DFT results

[BLYP] BaCaHf2O6 [P4/mmm]: effective mass of electrons = 0.51 m_e